2×1-reconstructed Si(100) surface with each dimer atom capped by a single hydrogen atom, reaction Si-H* + B(OiPr)3 → Si-B(OiPr)2* + iPrOH (ligand exchange on a hydrogen-ended surface), in-plane supercell area of 1.18 nm² / HSE06-D3(BJ)//r2SCAN+rVV10 with a ωB97M-V cluster correction (remark: not checked against measurements) / energy change on reactant adsorption (adsorbed minus separated) -0.68 eV / E_rxn (non-interacting reactants to non-interacting products) 1.04 eV / ΔE (separated reactants → adsorbed products, before desorption) 0.78 eV / energy required to desorb the gaseous product 0.26 eV
an O vacancy with added S near the interface of orthorhombic Hf0.5Zr0.5O2(100) on amorphous SiO2, 0.3 Å into the orthorhombic Hf0.5Zr0.5O2 from interface 1 / TASK (remark: one site in one model; the same calculation in HSE06 missed its lab check) / trap energy above the o-Hf0.5Zr0.5O2 valence band maximum, +2/0 transition 2.01 eV / trap energy above the o-Hf0.5Zr0.5O2 valence band maximum, 0/-1 transition 4.97 eV
amorphous gallium zinc oxide with an atomic Ga:Zn ratio of 5:1, O atom (bonded to 2 Ga and 1 Zn at 1.83 to 2.02 Å), pristine, quenched model 8 / HSE06 on r2SCAN geometries (remark: such values missed their lab check; a learned potential made the glass) / ¹⁷O quadrupole coupling C_Q (eQV_zz/h) 5.65 MHz
diamond-cubic Ge in Fd-3m, Te on Ge's site, in its lowest form at each charge / HSE06 hybrid DFT / principal value of the isotropic elastic dipole tensor, P, for q = +2 and EF = E_VBM (positive = expansive) 8.2 eV
gas-phase protolysis Ru(CH2CHCH2)2(cod) + HI → Ru(CH2CHCH2)(cod)I + CH3CHCH2, cod: 1,5-cyclooctadiene / PW6B95-D3(BJ)//ωB97X-D3(BJ) (remark: the same calculation in ωB97M-V missed its lab check on activation energies) / ΔHTS (298 K, singlet, step 2 of 2, vs. separated reactants) 19.2 kJ/mol
amorphous InGaZnO4 with 6.9 OH/nm², band of the Zr-O stretch of O bonded to two Zn and Zr (mixed with the symmetric Zn-O stretch of O bonded to two Zn and Zr; one mode per cell) at the reacting site after the step O-ZrCl3* + H2O → O-ZrCl2(OH)* + HCl (earlier: ZrCl4 binds at O-H and loses Cl as HCl), in-plane cell area of 1.2 nm² / r2SCAN+rVV10 (remark: one small patch, and a learned potential made the glass; other bonds also changed, which the equation doesn't show; the product may have lower forms) / avg. bond length (stretching bonds) 1.949 Å / Cartesian spring constant between the bonded atoms along the internuclear axis 16.9 eV/Å² / relative contribution of the named vibration to the band 62 %
amorphous indium gallium oxide with an atomic In:Ga ratio of 3:1, O atom (bonded to 2 In and 2 Ga; 3.42 Å from the defect) at an O vacancy (charge +2; the missing O was bonded to 3 In and 1 Ga; nearest metals In at 2.2 Å, Ga at 2.2 Å, In at 2.3 Å, In at 2.5 Å and In at 3.3 Å) / r2SCAN meta-GGA (remark: not checked against measurements; a learned potential made the glass; the structure isn't a minimum in HSE06; without the cell's charged background, about 0.2 eV higher per unit of positive charge; with the core hole its sign may differ) / initial-state O 1s core-level shift (CLS) from the mean O binding energy in the defect-free film -0.09 eV / O 1s BE shift (initial state only, same atom, defective minus pristine) 0.30 eV
trinickel silicide in Pm-3m, Be diffusion via vacancies, substituting for Ni, as a complex with a vacant Ni site / RPBE on r2SCAN geometries (remark: not checked against measurements) / impurity–vacancy binding energy (positive if attractive) 0.03 eV
monoclinic zirconium(IV) oxide in P2_1/c, interstitial Zr, μ_tot(q = +3) = 1 μB, μ_tot(q = +2) = 0 μB / r2SCAN meta-GGA (remark: such values missed their lab check) / emission bandwidth at 0 K for electron capture by a center of charge +3 0.42 eV
a-CaMgSi2O6, reaction Mg-O + NH3 → Mg-NH2 + H-O of one molecule with one Mg-O bond, at one 2.01 Å bond picked for a low transition state, with the attacked Mg bonded to 4 O, and the leaving O to 1 Si, 2 Mg and 1 Ca at angles of 87°, 113° and 126° to the bond, before the molecule comes / r2SCAN+rVV10 (remark: a learned potential made the glass) / Bader charge on the attacked Mg atom 1.70 e / net Bader charge on the departing O -1.62 e
MgAl2O4 spinel in Fd-3m, Ru on Mg's site / r2SCAN with HSE06 band edges (remark: a charge may not be stable) / minimum stable charge state -2 e
acid hydrolysis of the Ti–O bond in the TiO2 cluster model Ti(OH)3-OTi(OH)3 by aqueous H3O⁺, with 2 extra water molecules treated explicitly, 1 mol L⁻¹ etchant, via hydrolysis / LC-ωPBE-D3(BJ)/SMD//B3LYP-D4 (remark: this method missed its lab check; the metal has fewer neighbors than in many solids, so may react far more easily than its film; the metal may hold too few waters; ωB97M-V's barriers on metals are below measured ones; forms with a further bridge, which can be much lower, were left out) / activation free energy at 25 °C (largest rise from the reactants or any earlier minimum) 34.2 kJ/mol / log10 of the Eyring rate constant per bond (s⁻¹) at 25 °C and 1 M etchant 6.8
gas-phase reaction RhF4 → RhF3 + F / a collision-limit estimate on CCSD(T)//PBE0-D3(BJ) with Lindemann falloff (remark: not checked against measurements; a large T1 diagnostic; the program warned about an electronic state) / upper-limit log10 k (k in s⁻¹) at 300 °C with 100 Pa of N2 as bath gas -8.6
F-terminated amorphous HfO2 (6.7 F nm⁻²), O atom (bonded to O and 2 Hf of the surface) of adsorbed atomic O, surface coverage 0.84 nm⁻² / r2SCAN ΔSCF on r2SCAN+rVV10 geometries (remark: not checked against measurements; one small patch, and a learned potential made the glass; the surface is metastable, as it has a lower form; a bond of the surface opens; less sure, as electrons probably drifted into a level that the hole pulls down) / shift in O 1s core ionisation energy relative to oxygen attached to 2 H in H2O gas -2.17 eV / core-hole screening part of the O 1s CLS relative to O coordinated to 2 H in an isolated H2O molecule -3.98 eV
ordered Hf0.5Zr0.5O2 in Pc, Mg-N pair (Mg_Hf–N_O), polar orthorhombic phase, Hf and Zr in alternate (001) planes, charge +2, spin 1/2, on the O site with 2 Hf and 1 Zr at a mean 2.11 Å, about C1 symmetry, nucleus: Zr with 7 O at 2.09 to 2.29 Å, 3.02 Å from the atom with the most spin / PBEsol on HSE06 geometries (remark: the isotropic part is numerically unsure by about 3 MHz; the isotropic part lacks core polarization) / isotropic ⁹¹Zr HFCC -23.9 MHz
the reaction Ir(MeCp)(cod)* → Ir(cyclo[CCH2CH2CHCHCH2CH2CH])(MeCp)* + H* on Ir(111) precovered with 7.4 O per nm², 1.61 nm² cell, cod: 1,5-cyclooctadiene / optB88-vdW//rev-vdW-DF2 (remark: the same calculation in rev-vdW-DF2 missed its lab check on clean surfaces' barriers; it binds differently on the clean surface; the clean surface's value is doubtful) / difference in gas-referenced transition-state energy between the covered and clean surfaces (covered − clean) 0.73 eV
an O vacancy with added 2 F near the interface of amorphous SiO2 on amorphous InGaZnO4 (model 2), 1.2 Å into the amorphous InGaZnO4 from interface 1 / r2SCAN meta-GGA (remark: one site in one model; the defect moves or rebonds away from this site; a nearby site is lower; a lower state of another sort isn't counted; a lower structure may be missing; not checked against measurements) / dissociation energy into 2 separate interstitial F atoms 7.0 Å into amorphous InGaZnO4 (positive if bound), Fermi level at the valence band maximum of amorphous InGaZnO4 2.76 eV
ionization of [Cd(C2H6O7P2)(H2O)4] in water to its conjugate base [Cd(C2H5O7P2)(H2O)4]⁻ and H⁺, ligand, in any protonation state: 1-hydroxyethane-1,1-diphosphonate / PBE0-D3(BJ)/SMD//B3LYP-D4 with no outer waters and a literature proton hydration energy (remark: the same calculation in ωB97M-V/SMD missed its lab check; the method's mean absolute error on like measurements is 4.1 log units) / −log₁₀ Ka (T = 25 °C) 7.9
ordered Ga0.125Al0.875N in Cm, Ar in an interstitial position, alloy with ordered site occupancies / G0W0 from r2SCAN + r2SCAN relaxation energies (remark: the carriers may be the host's own; a lower state may be missing; the host's gap may be too narrow; not converged with the cell's size; not checked against measurements) / trap level Et − Ev (+/0) 1.36 eV
bixbyite diindium trioxide in Ia-3, Zr-O pair (Zr_In–O_i), most stable configuration of each charge state / DD-r2SCAN (remark: not checked against measurements) / ΔV_rel (q = -1, EF = EV) 7.1 Å³ / relaxation volume of the defect with charge -1, electron chemical potential at the CBM 1.4 Å³ / min. slope of formation energy vs. (001) biaxial tensile strain across orientational variants of the defect, q = -1, EF = VBM -86 meV/% / largest (most positive) strain derivative of the formation energy among defect orientations, (001) biaxial tension, charge state -1, Fermi level at the valence band maximum -78 meV/% / strain derivative of the defect formation energy for uniaxial stress along [110] (tensile strain positive), charge state -1, EF at the VBM, minimum over defect orientations -55 meV/% / maximum strain derivative of the defect formation energy over orientations, uniaxial tension along [110], charge state -1, Fermi level at the VBM -1 meV/%
Al–N bond cleavage in Al(OH)2(H2O)-NH2 (a cluster model of AlN) by HBr in aqueous solution, 3 additional explicit water molecules, 1 M preassociated etchant, incoming ligand binds to the metal first / ωB97M-V/SMD//B3LYP-D4 (remark: this method missed its lab check; the change with temperature is unreliable; the metal has fewer neighbors than in many solids, so may react far more easily than its film; the metal may hold too few waters; ωB97M-V's barriers on metals are below measured ones) / activation free energy at 80 °C (largest rise from the reactants or any earlier minimum) 54.5 kJ/mol / log10 of the Eyring rate constant per bond (s⁻¹) at 80 °C and 1 M preassociated etchant 4.8
adsorbate-free GaAs(110), etch step NF3(g) → F (on 1 Ga) + NF2 (on 1 As) (NF3 breaking its N-F bond), simulation cell of 1.35 nm² / r2SCAN+rVV10 (remark: not checked against measurements) / energy change on adsorption of the intact reactant (negative if bound) -0.24 eV / reaction energy ΔEr (product relative to isolated reactants) -2.11 eV
single Au adatom at a square-microfacet (A-type) step on the Hf(0001) surface / DFT (PBEsol) (remark: the same calculation in r2SCAN+rVV10 missed its lab check on barriers) / upper-terrace diffusion barrier (hopping) 0.253 eV / diffusion barrier for hopping along the lower step edge 0.471 eV / activation energy for hopping down over the step edge, starting at the upper edge 0.542 eV / Ehrlich-Schwoebel (ES) barrier, hopping mechanism, as descent saddle minus terrace saddle 0.491 eV / step-descent barrier by exchange, from the upper step edge 0.785 eV / step-edge (Ehrlich–Schwoebel) barrier for interlayer exchange, descent saddle minus terrace saddle 0.734 eV
α-quartz silicon(IV) oxide, S-Na pair (S_O–Na_i), most stable configuration of each charge state / HSE06 hybrid DFT (remark: the supercell may bias an open shell's anisotropy; depends on the cell's size; not checked against measurements) / ε(0/-1) − E_VBM at ΔV/V = -1.5% (hydrostatic) 5.512 eV / ε(0/-1) − E_VBM at ΔV/V = +1.5% (hydrostatic) 5.483 eV / defect level E(0/-1) − Ev, (001) biaxial strain of +2% 5.490 eV / ε(0/-1) − E_VBM for the lowest-energy orientation under [100] uniaxial stress at -1% strain 5.492 eV / ε(0/-1) − E_VBM for the lowest-energy orientation under [100] uniaxial stress at +1% strain 5.509 eV